Calculated properties

| compound | space group | method | theoretical density [g/cm3] | energy relative to competing phases [meV atom⁻¹] | atomization energy per atom [eV per atom] |
|---|---|---|---|---|---|
| Ba₃AlO₃NH₂ | Fmm2 | r²SCAN+rVV10 | 5.42 | -7 | 4.99 |
| Mg₂PtO₄ (magnesium platinum oxide) | I-42d | r2SCAN | 6.60 | -27 | 4.93 |
| CsSi₃P₂ | Amm2 | r²SCAN+rVV10 | 2.90 | 83 | 4.00 |
| Be₂B₇N₇Te₂ | P3 | r2SCAN | 3.24 | 30 | 6.09 |